Simulation summary

formula & theory & result \\
\hline
Ba2OTe(001) covered by tetragonal ZrO2(001) & r²SCAN+rVV10 with HSE06 band edges & VBO (ZrO2 relative to Ba2OTe) -3.16 eV; CBO (ZrO2 relative to Ba2OTe) 0.12 eV \\
CaF2(110) covered by KZnF3(110) & r²SCAN+rVV10 with HSE06 band edges & VBO (KZnF3 relative to CaF2) 0.94 eV; CBO (KZnF3 relative to CaF2) -2.17 eV \\